First-principles data

1. Ba3Zn3AsP2H3 (R3): MACE-MPA-0 (machine-learned potential) (remark: without LO-TO splitting) highest zone-center phonon frequency 1111 cm⁻¹
2. orthorhombic ordered In0.75Al0.25P0.25As0.75 (No. 25): DFT-PBEsol (remark: without LO-TO splitting) highest zone-center phonon frequency 376 cm⁻¹
3. triclinic AlGaNP (No. 1): DFT-PBEsol (remark: without LO-TO splitting) highest zone-center phonon frequency 660 cm⁻¹
4. orthorhombic Sn3Si6C (No. 44), (001) in-plane biaxial strain of +3%, no out-of-plane cell relaxation: PET-OMat-S (machine-learned potential) (remark: without LO-TO splitting) highest zone-center phonon frequency 436 cm⁻¹
5. In3GaSe2S2 (R3m), at 1.5 GPa: HSE06+D3(BJ) (remark: without LO-TO splitting) highest zone-center phonon frequency 310 cm⁻¹
6. Nb2Fe (P-3m1), at 2.5 GPa: DFT-PBEsol (remark: without LO-TO splitting) highest zone-center phonon frequency 268 cm⁻¹
7. tetragonal Zn2SnPbSb4 (No. 82), at 1.5 GPa: DFT (r2SCAN) (remark: without LO-TO splitting) highest zone-center phonon frequency 210 cm⁻¹
8. tetragonal AlMo7 (No. 123): hybrid DFT (HSE06) (remark: without LO-TO splitting) highest zone-center phonon frequency 328 cm⁻¹
9. tetragonal LaLi4Ag2 (No. 139): PET-OMAD-S (machine-learned potential) (remark: without LO-TO splitting) highest zone-center phonon frequency 380 cm⁻¹
10. cubic BeZn3S4 (No. 215), uniaxial ε_[001] = +1.6%, ε_⊥ = 0: DFT (r2SCAN) (remark: without LO-TO splitting) highest zone-center phonon frequency 477 cm⁻¹
11. monoclinic Tl2BaSn2Te4 (No. 12): DFT (r2SCAN) (remark: without LO-TO splitting) highest zone-center phonon frequency 147 cm⁻¹
12. rhombohedral ScGaO3 (No. 155): PET-MAD-S 1.6 (machine-learned potential) (remark: without LO-TO splitting) highest zone-center phonon frequency 658 cm⁻¹